First-principles data

GeLaZr (space group P4/nmm), neutral zirconium-on-lanthanum antisite defect, 24-atom supercell | GGA-PBEsol | electronic DOS in a window of about ±0.4 eV centered on the Fermi energy: 1.153 states/eV per atom
AuCu4U (space group F-43m), substitutional zinc impurity at the copper site, Zn doping level: 25% | mTASK (remark: not the ground state) | electronic DOS in a window of about ±0.4 eV centered on the Fermi energy: 0.553 states/eV per atom | spin polarization near the Fermi level: 69.55 % | total magnetization of the cell: 2.135 Bohr magnetons | largest on-site spin moment: 2.255 Bohr magnetons
HfTe (space group P4/nmm) | DFT-LDA | electronic DOS in a window of about ±0.4 eV centered on the Fermi energy: 0.689 states/eV per atom
ScAu5 (space group P-62m) | r²SCAN+SOC | electronic DOS in a window of about ±0.4 eV centered on the Fermi energy: 0.478 states/eV per atom
HfOTi2Zr (space group P4/mmm) | r²SCAN | electronic DOS in a window of about ±0.4 eV centered on the Fermi energy: 0.810 states/eV per atom
HfTa2Te8Zr (space group P-3m1), neutral tellurium self-interstitial, 36-atom supercell | r²SCAN+D3(BJ) (remark: doubtful: the cells may differ in a second way, such as a distortion that only some of them made, so their differences needn't come from the stated change) | electronic DOS in a window of about ±0.4 eV centered on the Fermi energy: 0.386 states/eV per atom
LaAlGe (space group P63/mmc) | r²SCAN-L | electronic DOS in a window of about ±0.4 eV centered on the Fermi energy: 0.432 states/eV per atom
rock-salt zirconium(III) nitride, substitutional calcium impurity at the zirconium site, sublattice concentration 1/27 | HSE | electronic DOS in a window of about ±0.4 eV centered on the Fermi energy: 0.245 states/eV per atom
MgPt7Sb2P2 (space group C2/m), Ge substituting for Sb, 1 in 8 | HSE | electronic DOS in a window of about ±0.4 eV centered on the Fermi energy: 0.328 states/eV per atom
La2ScIr4Sb3 (space group C222), Pd substituting for Ir (site 1 of 3), 1 in 12 | HSE | electronic DOS in a window of about ±0.4 eV centered on the Fermi energy: 0.415 states/eV per atom
Ag2Au3In4 (space group P3m1), neutral indium-on-silver antisite defect (10-fold site), 36-atom supercell | HSE | electronic DOS in a window of about ±0.4 eV centered on the Fermi energy: 0.298 states/eV per atom
hcp cobalt metal, substitutional germanium, sublattice concentration 1/36 | MGGAC | electronic DOS in a window of about ±0.4 eV centered on the Fermi energy: 0.851 states/eV per atom | spin polarization near the Fermi level: -68.29 % | largest on-site spin moment: 1.870 Bohr magnetons